HSE06 on r2SCAN geometries run on amorphous InGaZnO4 (cooled at 3 K/ps), In atom (bonded to 6 O at 2.11 to 2.43 Å), defect-free, quenched sample 4 (remark: such values missed their lab check, which had only other elements; a learned potential made the glass) finished: C_Q(¹¹⁵In) = 99 MHz